First-principles data

With ωB97M-V//ωB97X-D3(BJ), we obtain for the gas-phase electron–TeCl2 collision process yielding the TeCl⁺ fragment ion, a neutral Cl atom and 2 free electrons (remark: not checked against measurements) an E_th (thermochemical, 0 K) of 11.40 eV. With rev-vdW-DF2, we obtain for trigonal Ti3O (space group P-31c, trigonal) (remark: not checked against measurements) a harmonic-phonon reaction free energy for formation from solid Ti and O2 gas (200 °C, 1 bar) of -1.358 eV per atom, a harmonic-phonon reaction free energy for formation from solid Ti and O2 gas (300 °C, 1 bar) of -1.330 eV per atom and a harmonic-phonon reaction free energy for formation from solid Ti and O2 gas (400 °C, 1 bar) of -1.302 eV per atom. Calculations on interstitial nitrogen impurity in an asymmetric Σ75 coincidence boundary of fcc copper, (3 -4 0)/(2 -11 10), 52.2° (90 sites prescreened with a machine-learned potential, this one at rank 2 from the most stable, 1.04 solute atoms per square nanometre) with LAK + Landauer transport (remark: the same calculation in r2SCAN missed its lab check on pure metals' clean boundaries; may depend on the cell's size) yield a solute-induced increase in specific grain boundary resistance of 0.11 fΩ m², a specific resistance of 0.311 fΩ m², a mean electron reflectance of 26.6 % and a specific Landauer conductance (per unit area) of 0.8555 ×10¹⁵ S/m². With r²SCAN-D4//ωB97X-D3(BJ), we obtain for the gas-phase dissociative ionization e⁻ + SiCl3(OMe) → SiCl2(OMe) + Cl⁺ + 2 e⁻ (remark: not checked against measurements) an E_th (thermochemical, 0 K) of 17.71 eV. Calculations on a Ga atom (bonded to 5 O; to 4 O without the defect; 3.47 Å from the defect) at an O vacancy holding one H (charge -1; as H on metal; the missing O was bonded to 1 Ga and 2 Zn; nearest metals Zn at 1.3 Å, Zn at 1.6 Å, Ga at 1.7 Å, In at 3.1 Å and Zn at 3.5 Å) in InGaZnO4 in a low-density amorphous state at 5.24 g/cm³ with HSE06 on r²SCAN geometries (remark: such values missed their lab check; a learned potential made the glass; metals trap two of the electrons, and in HSE06 such forms are almost never as stable as charge +1) yield a ⁷¹Ga quadrupole coupling C_Q (eQV_zz/h) of -20.5 MHz. Calculations on anatase TiO2 with 4 Al for Ti and 2 O vacancies in 12 formula units (lowest arrangement found, stress-free, space group C2/c) with r²SCAN+rVV10 (remark: not checked against measurements) yield an effective coordination number of Al of 4.8, a largest Al displacement magnitude u_max from ideal positions of 0.35 angstrom and a largest O displacement magnitude u_max from ideal positions of 1.23 angstrom. With RPBE//r²SCAN+rVV10, we obtain for the reaction SiH3CH3(g) → SiH2CH3* + H* (dissociative adsorption) at the two atoms of one dimer (bare Ge and bare Ge) on clean Si(001)-2×1, with its top layer of Ge (2.36 nm² cell) (remark: r2SCAN+rVV10 missed its lab check on barriers) an activation energy from the adsorbed state of 0.61 eV, an energy of the transition state above the separated reactants of 0.76 eV, a reverse barrier of 1.62 eV and an overall activation energy, largest rise from any state to a later one of 0.76 eV. With ωB97X-D3(BJ), we obtain for gaseous RhOCl⁻ (quartet, anion of: chlorooxorhodium) a ZPE correction of 0.086 eV. With r²SCAN-D4//ωB97X-D3(BJ), we obtain for the gas-phase reaction CH3CH2OH + Si(OH)(OSiH3)3 → H2O + Si(OSiH3)3(OCH2CH3) (second reactant: a molecular model of a lone silanol; surface modeled: silica) (remark: not checked against measurements) an enthalpy change of the reaction at 298 K of -6.0 kJ mol⁻¹. Calculations on the reaction HF(g) → HF(surface, split or whole) on hydroxylated (111) surface of MgO bearing 13.1 bridging OH groups per nm², following uptake of 6.6 HF molecules per nm² (surface area of 0.92 nm² per cell) with HSE06//r²SCAN+rVV10 (remark: not checked against measurements; a rebuilt layer, which a real surface needn't reach) yield an average reaction energy from zero to this coverage of -1.37 eV and an interval-averaged reaction energy (coverage from 4.4/nm² to the current coverage) of -1.28 eV. With r²SCAN+rVV10, we obtain for one Cd atom on free-standing graphene with a six-atom hole (one ring) whose 6 rim atoms each carry one H (where it lands) a Bader effective charge of Cd, positive for electron loss of 0.07 e, a μ_Cd (Hirshfeld) of 0.00 μ_B, a total magnetic moment of 0 μ_B, a shortest Cd–H interatomic distance of 3.11 angstrom and a shortest Cd–C interatomic distance of 3.71 angstrom. Calculations on an isolated Cd⁰–Cd⁰ atom pair (pair energy minus the sum of the isolated-atom energies, lowest state found) with scalar-relativistic ωB97M-V (remark: not checked against measurements) yield an interaction energy at a separation of 0.35 Å of 8845.3 eV, an interaction energy at a separation of 0.4 Å of 6102.0 eV, an interaction energy at a separation of 0.45 Å of 4409.9 eV, an interaction energy at a separation of 0.5 Å of 3286.0 eV, an interaction energy at a separation of 0.6 Å of 1875.8 eV and an interaction energy at a separation of 0.7 Å of 1075.8 eV. With r²SCAN, we obtain for a Si dangling bond (backed by two Si and one Ge, a centre of the Pb family) near the interface of SiO2 on Si0.75Ge0.25(001) coherently strained to Si (0.9 Å into the Si0.75Ge0.25 from interface 1, total charge 0, reaction: Si-H → bare Si + H in a nearby bond) (remark: one path at one site in one model; more than one step, with one saddle converged; the same calculation in HSE06 missed its lab check) an activation energy of the forward reaction of 2.48 eV. Calculations on boron-doped ZrO2 in the polar Pca2_1 phase, B on 6.25% of cation sites with compensating V_O on 1.56% of O sites (cell relaxed to zero stress, single Zr30B2O63 SQS, all units switched together via the tetragonal structure) with LDA (remark: not checked against measurements; the saddle didn't fully converge; the tetragonal structure is distorted) yield an energy barrier to polarisation reversal, ΔE_b of 61.3 meV per formula unit. Calculations on gaseous SiMeEt (name: ethyl(methyl)silicon) with ωB97M-V//ωB97X-D3(BJ) yield a ground state multiplicity M of 1. With scalar-relativistic PBE0, we obtain for a pair of neutral H and Zn atoms in vacuum (collision: head-on, energy: CM frame, electronic state: lowest found) (remark: not checked against measurements) a minimum internuclear distance at a collision energy of 1000 eV of 0.1608 angstrom and a minimum internuclear distance at a collision energy of 3000 eV of 0.0813 angstrom. Calculations on the breakup of the free Mo(C6H6)⁺ cation into a neutral Mo atom and the fragment ion C6H6⁺ with ωB97M-V//ωB97X-D3(BJ) (remark: not checked against measurements) yield a fragmentation energy at 0 K of 4.37 eV. Calculations on tBuOH adsorbed on fluorinated α-Al2O3(0001), with 15.3 bridging F per nm² (0.73 intact molecules per nm²) with r²SCAN+rVV10 yield a closest nonbonded contact between adsorbate O and surface Al of 3.13 angstrom. Calculations on an O atom (bonded to 3 Ga at 1.81 to 2.31 Å) in non-crystalline In-Ga oxide of metal composition In:Ga = 1:5 (no defects, quench #2) with r²SCAN with semicore states (remark: such values missed their lab check; a learned potential made the glass; the sign means little, as η is near 1) yield a ¹⁷O quadrupole coupling constant (C_Q) of -4.99 MHz. Calculations on interstitial Zn in ceria (CeO2) (space group Fm-3m) with HSE06 (remark: a lower state may be missing; this method missed its lab check on levels) yield a full width at half maximum of the emission band at 300 K for hole capture at charge +1 of 0.59 eV. With optB88-vdW//rev-vdW-DF2, we obtain for atomic F adsorbed on Ir(111) (remark: the same calculation in rev-vdW-DF2 missed its lab check on binding energies) a G_ads (harmonic), 10 Pa, 200 °C of -2.62 eV, a G_ads (harmonic), 10 Pa, 300 °C of -2.42 eV and a G_ads (harmonic), 10 Pa, 400 °C of -2.22 eV. With r²SCAN on r²SCAN+rVV10 geometries, we obtain for intact adsorbed NO on Ru(0001), with a quarter layer of O in hcp hollows (2×2) (coverage 0.99 per nm²) a work function of the adsorbate-covered surface of 5.26 eV. Calculations on the reaction MoO2Br* + H2 → MoHO2* + HBr on amorphous SiO2 with 4.1 OH per nm², carrying the product of O-H* + MoO2Br2 → O-MoO2Br* + HBr (1.45 nm² cell, gas at 10 Pa) with transition-state theory on HSE06-D3(BJ)//r²SCAN+rVV10 (remark: not checked against measurements; one patch of a glass that a learned potential made; the reference surface relaxed to a lower form; the slab has a lower form) yield an Arrhenius activation energy for desorption of the gaseous product at 250 °C of 0.25 eV and a base-10 logarithm of the product desorption rate constant in s⁻¹ at 250 °C of 12.8. With a collision-limit estimate on r²SCAN-D4//PBE0-D3(BJ), we obtain for the gas-phase reaction SnF4 → SnF3 + F (remark: not checked against measurements) an upper-limit estimate of log10(k_∞ / s⁻¹) at T = 200 °C of -30.5, an upper-limit estimate of log10(k_∞ / s⁻¹) at T = 300 °C of -22.1 and an upper-limit estimate of log10(k_∞ / s⁻¹) at T = 400 °C of -16.2.